Calculations on BiSbSTe2 (R3m) with PBE+D3(BJ) (remark: without LO-TO splitting) yield a highest Γ-point phonon frequency of 203 cm⁻¹. With GGA-PBEsol, we obtain for CdV2Se4 (Fd-3m) (on the lattice of CdCr2Se4) an average nearest-neighbor distance of 2.538 Å and a mean bond length between the V site and its 6 nearest neighbours of 2.534 Å.